Calculated properties

monoclinic Pd8SbTe2(100) surface (space group C2/m), 14.2 Å thick; DFT-r2SCAN; E_vac − E_F: 4.6 eV
tetragonal Hf3Cr2N5(110) surface (space group I4/mmm), 8.8 Å thick; DFT-PBEsol; E_vac − E_F: 2.9 eV
C14 Laves phase KAg2(10-10) surface, 5.0 Å thick; DFT-HSE06; E_vac − E_F: 2.5 eV
tetragonal CoAg2Cu2(101) surface (space group I4/mmm), 8.1 Å thick; GAM; E_vac − E_F: 4.2 eV
Mn2Ga5, thin film exposing the (100) face, about 9 Å thick, with aluminum in place of the outermost gallium; DFT-r2SCAN (remark: doubtful); E_vac − E_F: 4.1 eV
tetragonal V2Pt(001) surface (space group I4/mmm), 11.8 Å thick; HSE12; E_vac − E_F: 4.7 eV
rhombohedral Ti2AlC(11-20) surface (space group R3m), 9.1 Å thick; r²SCAN+D3(BJ)-ATM; E_vac − E_F: 3.0 eV
rhombohedral Sc4Au3Ge(10-10) surface (space group R-3m), 6.8 Å thick; DFT-PBEsol; E_vac − E_F: 3.5 eV
LaSc2Ga4 (space group Immm), (100) surface, 8.1 Å film; DFT-r2SCAN; E_vac − E_F: 3.7 eV
IrAl3 (space group P42/mnm), (100) surface, 6.5 Å film; DFT-PBEsol; E_vac − E_F: 4.5 eV
Y2CuGa, thin film exposing the (110) face, about 7 Å thick, with aluminum in place of the outermost gallium; rev-vdW-DF2; E_vac − E_F: 3.9 eV
tetragonal MgSc2Pt2(100) surface (space group P4/mbm), 3.7 Å thick; DFT-PBEsol; E_vac − E_F: 3.3 eV
cubic LiNbIrAl(110) surface (space group F-43m), 10.8 Å thick; r²SCAN+SOC; E_vac − E_F: 3.6 eV
orthorhombic Y2NiGe6(010) surface (space group Amm2), 5.9 Å thick; DFT-HSE06; E_vac − E_F: 4.3 eV
W2RuNi, thin film exposing the (100) face, thickness ≈ 8 Å, indexed as {110} in the underlying tetragonal cell; HISS; E_vac − E_F: 4.6 eV
Y5RuCu4 (space group P4/mmm), (110) surface, 9.6 Å film; DFT-HSE06; E_vac − E_F: 3.3 eV
RuCuAl4, thin film exposing the (100) face, approximately 12 Å thick; TM; E_vac − E_F: 4.3 eV
orthorhombic CaMgPd(100) surface (space group Pnma), 14.5 Å thick; r²SCAN+SOC; E_vac − E_F: 3.7 eV
tetragonal WPt2Cu(110) surface (space group P4/mmm), 5.9 Å thick; SOGGA; E_vac − E_F: 5.0 eV
RuCuAl3 (space group I4mm), (110) surface, 4.4 Å film; DFT (LDA); E_vac − E_F: 4.6 eV
monoclinic TiSnSSe3 (space group Pm), isolated sheet, 2 layers thick; DFT (LDA); E_vac − E_F: 6.0 eV
tetragonal Ti2SiAsTe2 (space group P-4m2), isolated sheet, 2 layers thick; rVV10 (remark: doubtful); E_vac − E_F: 4.8 eV
orthorhombic Pd8CuGe2(001) surface (space group Immm), 17.2 Å thick; DFT-r2SCAN; E_vac − E_F: 4.9 eV
LaRuSn, (001) film, about 10 Å thick (on the ordered crystal's own axes), with Ce for the outermost La; DFT-PBEsol; E_vac − E_F: 2.9 eV
monoclinic CrP2 (chromium diphosphide) (space group C2/m), (100)-oriented surface, 10.6 Å thick; DFT-PBEsol; E_vac − E_F: 4.7 eV
orthorhombic Ti3MoPt(001) surface (space group Cmcm), 4.4 Å thick; DFT-HSE06; E_vac − E_F: 4.3 eV
cubic IrRhZnSn(110) surface (space group F-43m), 6.6 Å thick; DFT (LDA); E_vac − E_F: 5.1 eV
cubic Rh3Ni(111) surface (space group Pm-3m), 10.7 Å thick; v2-sregTM (remark: doubtful); E_vac − E_F: 5.1 eV
hexagonal LaAuGe(11-20) surface (space group P-6m2), 6.6 Å thick; DFT-PBEsol; E_vac − E_F: 3.8 eV
cubic MgV4S8(001) surface (space group F-43m), 4.9 Å thick; PBEsol+SOC; E_vac − E_F: 5.3 eV
NbAuSe2 (space group P63/mmc), (10-10) surface, 8.9 Å film; DFT-PBEsol; E_vac − E_F: 4.4 eV
tetragonal GeSiC(100) surface (space group I41md), 10.0 Å thick; DFT-HSE06; E_vac − E_F: 4.6 eV